Compound  Symmetry  System  Theory  Remark  Result  observed
monoclinic C1 Li2 O3  #12  -  r²SCAN+rVV10  -  modulus of elasticity in shear 19 GPa; Young's modulus E 50 GPa  -
BaMg2N2  P-3m1  no spin  r²SCAN  -  density ρ 4.52 g/cm^3; E_coh per atom 3.75 eV/atom  -
trigonal Ba1 Cs1 Nb1 O4  #164  -  GGA-PBE  -  cell volume per atom 21.0 Å^3/atom  -
hexagonal Br3 Ce1  #176  -  r²SCAN+U  the magnetic order is undecided  largest atom-resolved magnetic moment 1.00 Bohr magnetons; saturation magnetisation μ_0M_s 0.09 T; min(E_non-FM) − EFM 0.0 meV per magnetic atom  -
Li2ICl  P3m1  -  HSE06  -  calculated E_gap 5.00 eV  -
orthorhombic Br2 Fe1  #62  -  r²SCAN+U+rVV10  -  enthalpy of formation -0.82 eV/atom  Br2 Fe1 (P-3m1): formation enthalpy = -249.8 kJ/mol (298 K)
tetragonal La2 O4 S1 Ti1  #129  -  a learned potential, on a structure that the potential relaxed and DFT didn't  -  MLIP-relaxed volume (no DFT relaxation) 15.27 Å^3/atom; MLFF formation energy E_form of the MLFF-optimised structure without DFT re-optimisation -3.414 eV/atom; ML-potential decomposition energy (negative if stable, structure relaxed by the potential and not by DFT) 40 meV per atom  -
monoclinic Co1 La2 Ni1 O6  #14  -  HSE06  -  largest atom-resolved magnetic moment 1.63 Bohr magnetons; saturation magnetisation μ_0M_s 0.31 T; min(E_non-FM) − EFM 31 meV per magnetic atom  -
tetragonal Cu1 Mn1 Si2 Sr2  #129  -  r²SCAN  -  enthalpy of formation -0.40 eV/atom  -
ZrNiGa  P63/mmc  -  r²SCAN  -  density ρ 7.67 g/cm^3; energy relative to competing phases 92 meV per atom; E_coh per atom 4.99 eV/atom; DOS at EF 0.86 per eV per atom  -
orthorhombic S2 Se1 Sn1 Zr1  #62  -  HSE06  -  calculated E_gap 1.24 eV  -
Lu2HfRe5Al  C2/c  -  r²SCAN  -  net spin moment 0.00 Bohr magnetons per atom  -
OsO2  Fm-3m  -  r²SCAN  -  density ρ 13.10 g/cm^3; energy relative to competing phases 154 meV per atom; E_coh per atom 5.49 eV/atom  OsO2 (P42/mnm): cohesive energy = 5.47 eV per atom (heats of formation); OsO2 (rutile, P42/mnm): density = 11.4 g/cm³
cubic Nd1 Te1  #225  -  r²SCAN  -  density ρ 7.01 g/cm^3; energy relative to competing phases -60 meV per atom; DOS at EF 0.57 per eV per atom  density = 7.4 g/cm³ (cubic, theoretical density)
tetragonal F5 Mn1 Na2  #124  -  r²SCAN+U  -  net spin moment 0.00 Bohr magnetons per atom  -
orthorhombic Fe6 Hf1 Sc2  #74  transition: Curie  PBE force theorem, mean field  -  Curie point from molecular-field theory with force-theorem exchange constants 1272 K  -
cubic SrTiO3  Pm-3m  -  r²SCAN  -  K0 190 GPa  bulk modulus = 174.1 GPa (perovskite, cubic, 298 K, adiabatic, from single-crystal elastic constants, ultrasonic pulse)
cubic Co1 F6 Na1 Rb2  #225  -  r²SCAN+rVV10  -  cell volume per atom 13.9 Å^3/atom  -
Li2GeO3  Cmc21  -  GGA-PBE  -  density ρ 3.38 g/cm^3; energy relative to competing phases -40 meV per atom; E_coh per atom 4.69 eV/atom  density = 3.5 g/cm³ (single crystal, 293 K, ultrasonic velocity)
hexagonal Cl1 F3 Th1  #187  -  HSE06  -  cell volume per atom 17.6 Å^3/atom  -
L21 Co2TaGa  -  transition: Curie  PBE linear response, Monte Carlo  -  Curie point from linear-response theory 439 K  -
cubic BaSO4  -  -  r²SCAN  -  density ρ 4.00 g/cm^3; energy relative to competing phases 152 meV per atom; E_coh per atom 5.03 eV/atom  BaSO4 (Pnma): cohesive energy = 2929 kJ/mol (298.15 K, enthalpy of atomisation at 298 K); BaSO4 (barite, Pnma): density = 4.5 g/cm³ (pure)
hexagonal Au1 Pr1 Sn1  #186  -  HSE06  4f levels left out  calculated E_gap 0.00 eV  -
monoclinic La1 S1 Se1  #14  -  r²SCAN  -  enthalpy of formation -2.05 eV/atom  -